DFT results

Within r2SCAN, a free-standing 2D crystal of MoSe2 (molybdenum diselenide) is found to have an IP of 5.6 eV.
A free-standing 2D crystal of HfS2 (hafnium disulfide) was studied in HSE06@PBE, where its IP equals 7.0 eV.
Within PW91, a free-standing 2D crystal of MgGeI4 (in the unit cell of CdGeI4) is found to have an IP of 5.9 eV.
A sheet of Mo2S3Se was studied in HSEsol (remark: doubtful), where its IP equals 6.0 eV.
A free-standing 2D crystal of ordered In0.5Ga0.5S (in the unit cell of InGaSe2) was studied in PBEsol+D3(BJ) (remark: doubtful), where its IP equals 6.0 eV.
A free-standing 2D crystal of InS (indium monosulfide) (+1.6% in-plane uniaxial strain perpendicular to the shortest lattice vector) was studied in HSE06, where its IP equals 6.8 eV.
A free-standing 2D crystal of ZrNBr (zirconium nitride bromide) was studied in LDA, where its IP equals 6.6 eV.
A free-standing 2D crystal of MoTe2 (molybdenum ditelluride) (+1.5% in-plane uniaxial strain perpendicular to the shortest lattice vector) was studied in HSE06@PBE, where its IP equals 5.0 eV.
Within PBEsol, a free-standing 2D crystal of MnP2GeSe6 is found to have an IP of 4.9 eV.
A sheet of WMoO6 was studied in revTPSS (remark: doubtful), where its IP equals 8.1 eV.
A sheet of InBiSTe2 was studied in PBEsol (remark: doubtful), where its IP equals 5.4 eV.
Within r2SCAN, a sheet of ZrS2 is found to have an IP of 6.8 eV.
Within LDA, a free-standing 2D crystal of Bi2AsSb3Se4Te5 (ε_xx = +2.4%, other strain components zero, x ∥ shortest lattice vector) (remark: doubtful) is found to have an IP of 5.3 eV.
Within PBE, a free-standing 2D crystal of ordered Sn0.5Ge0.5O (uniaxial strain ε_xx = +2.4%, x ∥ shortest lattice vector) is found to have an IP of 5.4 eV.
Within PBE, a free-standing 2D crystal of LaOBiS2 (biaxial strain ε_∥ = +0.8%) is found to have an IP of 5.3 eV.
A free-standing 2D crystal of SnSb2Te4 (biaxial strain ε_∥ = -1.2%) was studied in PBEsol, where its IP equals 4.9 eV.
A free-standing 2D crystal of W2MoS3Se3 (biaxial strain ε_∥ = +1%) was studied in PBE (remark: doubtful), where its IP equals 5.4 eV.
Within r2SCAN, a free-standing 2D crystal of SbOBr (antimony oxybromide) is found to have an IP of 6.9 eV.
A free-standing 2D crystal of ordered Ge0.5Sn0.5SSe (ε_xx = +2.4%, other strain components zero, x ∥ shortest lattice vector) was studied in LDA, where its IP equals 6.4 eV.
A sheet of BiSbTe3 was studied in WC, where its IP equals 5.2 eV.
Within LDA, a free-standing 2D crystal of GeBiSbTe4 (+1% in-plane uniaxial strain perpendicular to the shortest lattice vector) is found to have an IP of 5.2 eV.
Within PBEsol, a free-standing 2D crystal of TiSn2S6 (biaxial strain ε_∥ = +0.75%) is found to have an IP of 6.4 eV.
Within HSE06, a free-standing 2D crystal of SnSSe (remark: doubtful) is found to have an IP of 6.5 eV.
Within PBE, a sheet of MoSTe (remark: doubtful) is found to have an IP of 4.4 eV.
A free-standing 2D crystal of GaOCl (gallium oxychloride) was studied in r2SCAN, where its IP equals 8.4 eV.
Within MS2, a sheet of SnNBr is found to have an IP of 6.5 eV.
A sheet of HfNBr (+3% biaxial strain in its plane) was studied in PBE, where its IP equals 6.3 eV.
Within MS2, a sheet of CdZnBr4 is found to have an IP of 7.3 eV.
A sheet of MoSSe (+2% biaxial strain in its plane) was studied in HSE06 (remark: doubtful), where its IP equals 6.3 eV.
Within PBEsol, a free-standing 2D crystal of GaTe (gallium telluride) is found to have an IP of 5.4 eV.
A free-standing 2D crystal of Ge2Bi2S5 was studied in WC, where its IP equals 5.8 eV.
Within r2SCAN+rVV10+SOC, a free-standing 2D crystal of MoS2 (molybdenum disulfide) is found to have an IP of 6.1 eV.